Calculations on Ru3SiGe4 (space group P3m1) (-2.25% biaxial strain in the (0001) plane) with DFT-r2SCAN yield an out-of-plane strain normal to (0001) of 2.167 %. With DFT-PBEsol, we obtain for Cu2CdSnO4 (space group P-3m1) (+0.75% biaxial strain in the (0001) plane) an out-of-plane strain normal to (0001) of -0.562 %. Calculations on KAlMo2O8 (space group P-3m1) (-1.2% biaxial strain in the (0001) plane) with DFT-PBE yield an out-of-plane strain normal to (0001) of 1.112 %. With DFT-PBEsol, we obtain for hexagonal MgS (space group P63mc, #186) ((0001) in-plane biaxial strain of -1%) an out-of-plane strain normal to (0001) of 0.871 %. Calculations on In2Ga2Se3Te (space group P3m1) (-0.8% biaxial strain in the (0001) plane) with r²SCAN+D3(BJ) yield an out-of-plane strain normal to (0001) of 0.422 %. With DFT-PBE, we obtain for ScInO3 (space group R3c) (-4.5% biaxial strain in the (0001) plane) an out-of-plane strain normal to (0001) of 4.581 %. With DFT-PBEsol, we obtain for rhombohedral GeSb2Te4 (space group R-3m, #166) ((0001) in-plane biaxial strain of +1%) an out-of-plane strain normal to (0001) of -1.143 %. Calculations on rhombohedral ordered Sn1.5Ge1.5N4 (space group R-3m, #166) ((0001) in-plane biaxial strain of +2.25%) with DFT-PBEsol yield an out-of-plane strain normal to (0001) of -0.902 %. With DFT-PBE, we obtain for rhombohedral AlIn5N6 (space group R3, #146) ((0001) in-plane biaxial strain of -2.4%) an out-of-plane strain normal to (0001) of 1.646 %. Calculations on trigonal Ga2SiTe (space group P3m1, #156) ((0001) in-plane biaxial strain of +2%) with PBE+D3(BJ) yield an out-of-plane strain normal to (0001) of -0.634 %. With DFT-PBE, we obtain for rhombohedral NiRu (space group R-3m, #166) ((0001) in-plane biaxial strain of +1%) an out-of-plane strain normal to (0001) of -0.590 %. With DFT-PBE, we obtain for rhombohedral ordered Sn0.1Ge0.1Si0.8 (space group R3m, #160) ((0001) in-plane biaxial strain of +0.75%) an out-of-plane strain normal to (0001) of -0.297 %. Calculations on trigonal Te ((0001) in-plane biaxial strain of +0.75%) with PBE+D3(BJ) yield an out-of-plane strain normal to (0001) of -0.572 %. With DFT-PBEsol, we obtain for trigonal InBNP (space group P3m1, #156) ((0001) in-plane biaxial strain of -0.8%) an out-of-plane strain normal to (0001) of 0.243 %. Calculations on In2PAs (space group R3m) (-1.2% biaxial strain in the (0001) plane) with DFT-PBE yield an out-of-plane strain normal to (0001) of 0.680 %. With DFT-PBE, we obtain for In7P5As2 (space group R3m) (+0.5% biaxial strain in the (0001) plane) an out-of-plane strain normal to (0001) of -0.277 %. With PBE+D3(BJ), we obtain for 1T-SnSe2 (space group P-3m1, #164) ((0001) in-plane biaxial strain of +2%) an out-of-plane strain normal to (0001) of -2.506 %. Calculations on rhombohedral Bi3Sb (space group R3m, #160) ((0001) in-plane biaxial strain of +0.5%) with DFT-PBEsol yield an out-of-plane strain normal to (0001) of -0.553 %. With DFT-PBEsol, we obtain for Zn5S2Se2Te (space group R3m) (+0.8% biaxial strain in the (0001) plane) an out-of-plane strain normal to (0001) of -0.497 %. Calculations on trigonal W3Ta2C2N3 (space group P3m1, #156) ((0001) in-plane biaxial strain of -0.5%) with DFT-PBEsol yield an out-of-plane strain normal to (0001) of 0.222 %. Calculations on Nb3Ta3PtAl (space group R3) (+1.5% biaxial strain in the (0001) plane) with DFT-r2SCAN yield an out-of-plane strain normal to (0001) of -1.473 %. With DFT-r2SCAN, we obtain for TiMoGe2 (space group P-6m2) (+2.4% biaxial strain in the (0001) plane) an out-of-plane strain normal to (0001) of -2.612 %. With DFT-PBE, we obtain for trigonal ordered Sn0.2Si0.8C (space group P3m1, #156) ((0001) in-plane biaxial strain of -1.2%) an out-of-plane strain normal to (0001) of 0.286 %. Calculations on hexagonal ReMo3S8 (space group P-6m2, #187) ((0001) in-plane biaxial strain of +3%) with PBE+D3(BJ) yield an out-of-plane strain normal to (0001) of -1.117 %.